(10-13)-oriented YbCu$_{2}$Al surface in P6$_{3}$/mmc, no. 194 / r²SCAN / γ$_{surf}$ 1.25 J/m²
(110)-oriented NaPb$_{2}$ReO$_{6}$ surface in Pa-3, no. 205 / r²SCAN (remark: perhaps lowered by a distortion) / γ$_{surf}$ 0.35 J/m²
(001)-oriented TlGeTe$_{2}$ surface in P2$_{1}$/c, no. 14 / r2SCAN+rVV10 / γ$_{surf}$ 0.26 J/m²
Pb4HfTi3O12 in I4mm, (100) surface / r²SCAN / γ$_{surf}$ 0.85 J/m²
TlAgGeTe3 in Cc, (111) surface / r²SCAN (remark: perhaps lowered by a distortion) / γ$_{surf}$ 0.13 J/m²
(10-1)-oriented TiTaO$_{3}$N surface in P2$_{1}$/c, no. 14 / r²SCAN / γ$_{surf}$ 1.37 J/m²
(103)-oriented Ba$_{6}$SrBi$_{3}$F$_{8}$ surface in P4mm, no. 99 / r2SCAN+rVV10 / γ$_{surf}$ 0.57 J/m²
CsBaAsSe4 in Pnma, (001) surface / r2SCAN+rVV10 / γ$_{surf}$ 0.26 J/m²
(20-21)-oriented IrSn surface in P-62m, no. 189 / r²SCAN / γ$_{surf}$ 1.44 J/m²
(10-1)-oriented In$_{4}$Bi$_{3}$ surface in P2$_{1}$/m, no. 11 / r2SCAN+rVV10 (remark: perhaps lowered by a distortion) / γ$_{surf}$ 0.51 J/m²
RbSnBi in C2221, (111) surface / r²SCAN / γ$_{surf}$ 0.19 J/m²
Lu3S4 in Cmmm, (100) surface / r²SCAN / γ$_{surf}$ 0.68 J/m²
(11-20)-oriented Mg$_{2}$GeTa$_{2}$O$_{9}$ surface in R3c, no. 161 / r²SCAN / γ$_{surf}$ 1.13 J/m²
Sc3B5C in P-62m, (30-32) surface / r²SCAN / γ$_{surf}$ 2.60 J/m²
(010)-oriented Cu$_{2}$CdSiS$_{4}$ surface in Pmc2$_{1}$, no. 26 / r²SCAN / γ$_{surf}$ 0.51 J/m²
(101)-oriented RbKNaAlH$_{2}$F$_{4}$ surface in P4$_{2}$/mmc, no. 131 / r2SCAN+rVV10 / γ$_{surf}$ 0.61 J/m²
(10-10)-oriented K$_{6}$O surface in P-3m1, no. 164 / r²SCAN (remark: perhaps lowered by a distortion) / γ$_{surf}$ 0.09 J/m²
(100)-oriented Sb$_{2}$SiO$_{5}$ surface in Cmc2$_{1}$, no. 36 / r2SCAN+rVV10 / γ$_{surf}$ 0.57 J/m²
(001)-oriented K$_{2}$Ge$_{2}$Se$_{3}$ surface in C2/m, no. 12 / r2SCAN+rVV10 / γ$_{surf}$ 0.24 J/m²
(10-12)-oriented CaOs$_{2}$O$_{6}$ surface in P-31m, no. 162 / r²SCAN / γ$_{surf}$ 0.94 J/m²
(310)-oriented BeCr$_{2}$S$_{4}$ surface in Fd-3m, no. 227 / r²SCAN / γ$_{surf}$ 1.02 J/m²
Be2AlF7 in P312, (20-21) surface / r²SCAN / γ$_{surf}$ 0.71 J/m²
(110)-oriented Sr$_{4}$SiAs$_{4}$ surface in P-43n, no. 218 / r2SCAN+rVV10 / γ$_{surf}$ 1.12 J/m²
(001)-oriented Hf$_{2}$TaPt$_{6}$ surface in P4/mmm, no. 123 / r²SCAN / γ$_{surf}$ 2.02 J/m²